quartz (silica) (P3_221), Ga_{Si}–C_{O} complex, charge 0, spin 1/2, about C1 symmetry, nucleus: O with 2 Si at 1.60 to 1.61 Å, 2.86 Å from the atom with the most spin by DD-PBE0 on HSE06 geometries -> isotropic ¹⁷O hyperfine coupling a -10.1 MHz, axial ¹⁷O hyperfine coupling b (A∥ = a + 2b) -2.01 MHz, quadrupole coupling eQVzz/h of ¹⁷O -5.54 MHz, net spin on the atom (in its Voronoi cell) 0.014 electrons
monoclinic hafnium oxide (P2_1/c), Ru_{Hf}, charge 0, spin 1, about C1 symmetry, nucleus: O with 3 Hf at 2.08 to 2.14 Å, 2.68 Å from the atom with the most spin by PBEsol on HSE06 geometries -> isotropic ¹⁷O hyperfine coupling a -9.82 MHz, axial ¹⁷O hyperfine coupling b (A∥ = a + 2b) -4.53 MHz, quadrupole coupling eQVzz/h of ¹⁷O 1.03 MHz, net spin on the atom (in its Voronoi cell) 0.059 electrons
α-alumina (R-3c), Mg_{Al}, charge 0, spin 1/2, about C1 symmetry, nucleus: O with 4 Al at 1.88 to 2.04 Å, 2.46 Å from the atom with the most spin by DD-PBE0 on HSE06 geometries -> isotropic ¹⁷O hyperfine coupling a -24.0 MHz, axial ¹⁷O hyperfine coupling b (A∥ = a + 2b) -26.5 MHz, quadrupole coupling eQVzz/h of ¹⁷O -1.09 MHz, net spin on the atom (in its Voronoi cell) 0.150 electrons
InGaZnO4 (P2/m), vacancy of In, Ga and Zn ordered in rows, charge 0, spin 1/2, on the In site with 6 O at a mean 2.19 Å, about C1 symmetry, nucleus: O with 1 Ga at 1.87 Å and 2 Zn at 1.95 to 1.97 Å, 3.55 Å from the atom with the most spin by PBEsol on HSE06 geometries (remark: the state is in doubt) -> isotropic ¹⁷O hyperfine coupling a -3.94 MHz, axial ¹⁷O hyperfine coupling b (A∥ = a + 2b) -3.86 MHz, quadrupole coupling eQVzz/h of ¹⁷O 2.77 MHz, net spin on the atom (in its Voronoi cell) 0.022 electrons